First-principles data

At the r²SCAN+rVV10 level, SiH(NMe2)3 adsorbed on bare InP(110) (molecular adsorbate, areal density 0.68 nm⁻²) shows a shortest interfacial N-In bond, adsorbate N to substrate In of 2.47 Å, a largest-magnitude change in Si-N bond length on adsorption (signed) of 0.080 Å, a largest-magnitude change in C-N bond length on adsorption (signed) of 0.045 Å and a largest-magnitude change in Si-H bond length on adsorption (signed) of -0.028 Å.